DFT results

SnAsSe3, In_Sn center in a sheet, 1 of 6 replaced by HSE06 (remark: doubtful: the step to a band edge, which was taken from another method's bands, may not hold here) => theoretical HOMO-LUMO gap 0.000 eV